product complex of the gas-phase protolysis Ti(N(CH3)2)3Cp + HCOOH → Ti(N(CH3)2)2(HCOO)Cp + HN(CH3)2, S = 0 / ωB97X-D3(BJ) / scissile Ti–N bond distance 4.48 Å / Mayer bond order (MBO) of the Ti–N bond cleaved during the reaction 0.02 / scissile H–O bond distance 2.09 Å / Mayer bond order (MBO) of the H–O bond cleaved during the reaction 0.03 / r(Ti–O) for the bond made in the reaction 1.95 Å / Ti-O MBO (bond formed on reaction) 0.74